Calculated properties

Within HSE06 + spin-orbit coupling, mobile holes (h⁺) in orthorhombic tellurium trioxide (TeO$_3$) (Pnma) is found to have a thermoelectric power (TEP) at 300 K with doping of 1e+18 per cubic centimetre of 725 μV/K, a thermoelectric power (TEP) at 300 K with doping of 1e+19 per cubic centimetre of 527 μV/K, a thermoelectric power (TEP) at 300 K with doping of 1e+20 per cubic centimetre of 331 μV/K and a thermoelectric power (TEP) at 300 K with doping of 1e+21 per cubic centimetre of 150 μV/K.
Holes in ZrP2O7 (Pnnm) was studied in HSE06 + spin-orbit coupling, where its thermoelectric power (TEP) at 300 K with doping of 1e+18 per cubic centimetre equals 643 μV/K, its thermoelectric power (TEP) at 300 K with doping of 1e+19 per cubic centimetre equals 446 μV/K, its thermoelectric power (TEP) at 300 K with doping of 1e+20 per cubic centimetre equals 255 μV/K and its thermoelectric power (TEP) at 300 K with doping of 1e+21 per cubic centimetre equals 106 μV/K.
Electron transport in orthorhombic barium metaniobate (BaNb$_2$O$_6$) (C222$_1$) was studied in HSE06 + spin-orbit coupling, where its thermoelectric power (TEP) at 300 K with doping of 1e+18 per cubic centimetre equals -688 μV/K, its thermoelectric power (TEP) at 300 K with doping of 1e+19 per cubic centimetre equals -489 μV/K, its thermoelectric power (TEP) at 300 K with doping of 1e+20 per cubic centimetre equals -292 μV/K and its thermoelectric power (TEP) at 300 K with doping of 1e+21 per cubic centimetre equals -100 μV/K.
Within HSE06 + spin-orbit coupling, electron transport in delta-potassium hexafluoroaluminate is found to have a thermoelectric power (TEP) at 300 K with doping of 1e+18 per cubic centimetre of -417 μV/K, a thermoelectric power (TEP) at 300 K with doping of 1e+19 per cubic centimetre of -225 μV/K and a thermoelectric power (TEP) at 300 K with doping of 1e+20 per cubic centimetre of -75 μV/K.
Within r2SCAN + spin-orbit coupling, mobile holes (h⁺) in hexagonal ordered W$_{0.5}$Mo$_{0.5}$S$_2$ (P-6m2) (remark: The undoped crystal's own electrons and holes change the coefficient by 10 μV/K or more up to 10¹⁸ per cm³ at 900 K, and the second set's often at heavier doping and lower temperature too. Those values hang on the gap, and on giving electrons and holes the same relaxation time. r2SCAN usually makes a gap too narrow. HSE06 gives these bands a gap of 1.34 eV) is found to have a thermoelectric power (TEP) at 300 K with doping of 1e+18 per cubic centimetre of 454 μV/K, a thermoelectric power (TEP) at 300 K with doping of 1e+19 per cubic centimetre of 260 μV/K, a thermoelectric power (TEP) at 300 K with doping of 1e+20 per cubic centimetre of 94 μV/K and a thermoelectric power (TEP) at 300 K with doping of 1e+21 per cubic centimetre of 36 μV/K.
Within r2SCAN + spin-orbit coupling, electrons in BaIn2F8 (C2/m) is found to have a thermoelectric power (TEP) at 300 K with doping of 1e+18 per cubic centimetre of -401 μV/K, a thermoelectric power (TEP) at 300 K with doping of 1e+19 per cubic centimetre of -210 μV/K and a thermoelectric power (TEP) at 300 K with doping of 1e+20 per cubic centimetre of -67 μV/K.
Within HSE06 + spin-orbit coupling, mobile holes (h⁺) in gamma-yttrium pyrosilicate (P2$_1$/c) is found to have a thermoelectric power (TEP) at 300 K with doping of 1e+18 per cubic centimetre of 649 μV/K, a thermoelectric power (TEP) at 300 K with doping of 1e+19 per cubic centimetre of 452 μV/K, a thermoelectric power (TEP) at 300 K with doping of 1e+20 per cubic centimetre of 264 μV/K and a thermoelectric power (TEP) at 300 K with doping of 1e+21 per cubic centimetre of 121 μV/K.
Within r2SCAN + spin-orbit coupling, electron transport in orthorhombic KAuS (Cmcm) is found to have a thermoelectric power (TEP) at 300 K with doping of 1e+18 per cubic centimetre of -454 μV/K, a thermoelectric power (TEP) at 300 K with doping of 1e+19 per cubic centimetre of -258 μV/K, a thermoelectric power (TEP) at 300 K with doping of 1e+20 per cubic centimetre of -90 μV/K and a thermoelectric power (TEP) at 300 K with doping of 1e+21 per cubic centimetre of -33 μV/K.
Electron transport in orthorhombic ordered Mg$_{0.25}$Zn$_{0.75}$O (Pmn2$_1$) was studied in HSE06 + spin-orbit coupling, where its thermoelectric power (TEP) at 300 K with doping of 1e+18 per cubic centimetre equals -335 μV/K, its thermoelectric power (TEP) at 300 K with doping of 1e+19 per cubic centimetre equals -153 μV/K and its thermoelectric power (TEP) at 300 K with doping of 1e+20 per cubic centimetre equals -42 μV/K.
Within r2SCAN + spin-orbit coupling, electron transport in orthorhombic Ba$_2$BN$_2$F (Pnma) is found to have a thermoelectric power (TEP) at 300 K with doping of 1e+18 per cubic centimetre of -518 μV/K, a thermoelectric power (TEP) at 300 K with doping of 1e+19 per cubic centimetre of -325 μV/K, a thermoelectric power (TEP) at 300 K with doping of 1e+20 per cubic centimetre of -168 μV/K and a thermoelectric power (TEP) at 300 K with doping of 1e+21 per cubic centimetre of -67 μV/K.
Electron transport in trigonal ordered AgGa$_{0.5}$Al$_{0.5}$O$_2$ (P-3m1) was studied in r2SCAN + spin-orbit coupling, where its thermoelectric power (TEP) at 300 K with doping of 1e+18 per cubic centimetre equals -394 μV/K, its thermoelectric power (TEP) at 300 K with doping of 1e+19 per cubic centimetre equals -204 μV/K and its thermoelectric power (TEP) at 300 K with doping of 1e+20 per cubic centimetre equals -66 μV/K.
Electrons in MgZn2TeO6 (C2/c) was studied in HSE06 + spin-orbit coupling, where its thermoelectric power (TEP) at 300 K with doping of 1e+18 per cubic centimetre equals -353 μV/K, its thermoelectric power (TEP) at 300 K with doping of 1e+19 per cubic centimetre equals -168 μV/K and its thermoelectric power (TEP) at 300 K with doping of 1e+20 per cubic centimetre equals -47 μV/K.